crystal & system & theory & remark & ε(+1/0) − E$_{VBM}$ (monoclinic HfO$_2$) [eV] & ε(0/-1) − E$_{VBM}$ (monoclinic HfO$_2$) [eV] \\
\hline
V_O–N pair near the monoclinic HfO$_2$(001)/amorphous SiO$_2$ heterointerface & 0.8 Å from interface 2, on the monoclinic HfO$_2$ side & HISS & one site in one model; a metastable level in HSE06; the same calculation in HSE06 missed its lab check & 3.07 & 3.25 \\